Calculated properties

Task: estimate the DFT-PBE result for LaPuSn in I4/mmm.
Answer: maximum on-site magnetic moment 5.48 μ_B, saturation magnetization 0.77 T, magnitude of the spin polarisation of the Fermi-level density of states 56 % and energy of the lowest non-ferromagnetic order relative to the ferromagnetic state 4 meV per magnetic atom

Task: estimate the DFT-PBE result for BaMgAu in P-62m.
Answer: ρ 6.64 g/cm^3, energy relative to competing phases -20 meV/atom, E_coh per atom 2.70 eV per atom and total DOS at the Fermi energy 0.86 per eV per atom

Q: What does DFT-PBE give for BaCrSe2 in Cmcm?
A: The magnetic moment is 0.00 μB/atom.

Task: estimate the DFT (r2SCAN) result for caesium hexafluoroaluminate (Cs3AlF6) in R-3.
Answer: ρ 4.51 g/cm^3 and E_coh per atom 4.50 eV per atom

Q: What does DFT (r2SCAN) give for EuMgRuH6 in F-43m?
A: The magnetic moment is 0.78 μB/atom.

Task: estimate the DFT (r2SCAN) result for Fe2Co4B3 in I4/mcm.
Answer: ρ 7.99 g/cm^3, energy relative to competing phases 59 meV/atom, E_coh per atom 5.40 eV per atom and total DOS at the Fermi energy 0.57 per eV per atom

Q: What does r2SCAN+rVV10 give for Ti(TeO3)2 in P3?
A: The enthalpy of formation is -1.84 eV per atom.

Task: estimate the DFT (r2SCAN) result for Fe7Co in Im-3m.
Answer: magnetic moment 2.52 μB/atom